DFT results

SiClF<sub>2</sub>* → SiClF* + F* on Ni/Si-terminated NiSi(111) was studied in harmonic transition-state theory on rev-vdW-DF2 (remark: this method missed its lab check on barriers), where its decadic logarithm of the forward rate coefficient in s⁻¹ at 200 °C equals 5.9, its decadic logarithm of the forward rate coefficient in s⁻¹ at 300 °C equals 7.0, its decadic logarithm of the forward rate coefficient in s⁻¹ at 400 °C equals 7.9 and its log10 of the reverse rate coefficient in s⁻¹ per surface site at 300 °C, for unit coverages of the reacting species equals 3.9.
Within HSE06, (OH)_N in free-standing monolayer h-BN (remark: such sites, shapes and spins missed their lab check) is found to have a total spin magnetisation (q = +2) of 0.0 μ_B, a total spin magnetisation (q = +1) of 1 μ_B and a total spin magnetisation (q = 0) of 0.0 μ_B.
Within transition-state theory on RPBE//r2SCAN+rVV10, the reaction BH3(g) → BH2* + H* (dissociative adsorption) at the two atoms of one dimer (bare Ge and bare Ge) on adsorbate-free Ge(001)-(2×1) (A = 2.56 nm² per surface cell) (remark: r2SCAN+rVV10 missed its lab check on barriers) is found to have a lg(k/s⁻¹), adsorbed state → TS, at 300 °C of 11.7, a lg(k/s⁻¹), adsorbed state → TS, at 400 °C of 11.9 and a lg(k/s⁻¹), adsorbed state → TS, at 500 °C of 12.0.
CF<sub>2</sub> adsorbed on bare Ti-terminated TiN(111) (coverage 1.08 per nm², reacted: split into CF (on Ti) and F (on Ti), 1 C-F bond opened) was studied in vdW-DF2 (remark: the same calculation in r2SCAN+rVV10 missed its lab check; other products may be lower), where its E<sub>ads</sub> for reactive adsorption from the gas phase (negative if exothermic) equals -6.43 eV.
the gas-phase reaction CH3Br → CH3 + Br was studied in optB88-vdW//PBE0-D3(BJ), where its molar enthalpy of reaction at 298 K equals 289.4 kJ/mol.
An O atom (bonded to 1 Ga and 2 Zn; 2.84 Å from the defect) at interstitial H (charge +1; as a hydroxyl; nearest metals Zn at 2.4 Å, Zn at 2.5 Å, In at 2.6 Å, Ga at 2.6 Å and In at 2.7 Å) in amorphous 1:3:2 indium-gallium-zinc oxide was studied in LAK on r2SCAN geometries (remark: such values missed their lab check; a learned potential made the glass), where its electric quadrupole coupling constant C_Q of the O-17 nucleus equals 3.76 MHz.
Within transition-state theory on rev-vdW-DF2//r2SCAN+rVV10, tricarbonyl(1,3-cyclohexadiene)ruthenium adsorbed on β-Si<sub>3</sub>N<sub>4</sub>(0001) with 6.0 × 10¹⁴ cm⁻² OH and 6.0 × 10¹⁴ cm⁻² NH (A = 1.50 nm² per cell) (remark: not checked against measurements; the slab has a lower form) is found to have a base-10 logarithm of the rate constant for desorption of the intact molecule in s⁻¹ at 150 °C of 12.9.
A Cl atom (in Cl3Hf; bonded to Hf; one of 3 alike) of the adsorbed product of the step Si-H* + HfCl4 → Si-HfCl3* + HCl on Si(100)-(2×1) with two H atoms per dimer, one at each end (surface coverage 0.85 nm⁻²) was studied in r2SCAN ΔSCF on r2SCAN+rVV10 geometries (remark: not checked against measurements; the product may have lower forms), where its initial-state contribution to the chlorine 2p3/2 chemical shift from chlorine bonded to hafnium in HfCl<sub>4</sub> vapour equals -0.15 eV.